Q: What does r2SCAN meta-GGA give for Ta impurity in the Σ7 (0001) twist GB of hcp Ru (one solute atom per 1.33 nm²) (remark: this method missed its lab check)?
A: The segregation energy at the most stable site, relative to a substitutional site in bulk Ru (negative = favorable segregation) is -0.34 eV.